First-principles data

With RPBE//rev-vdW-DF2, we obtain for the reaction Rh(cod)* + O* → Rh(cyclo[CH2CH2CHCHCH2CHCHCH])* + OH* on Rh(211) (cod: 1,5-cyclooctadiene) an activation energy Ea (reference: reactants adsorbed separately) of 1.23 eV.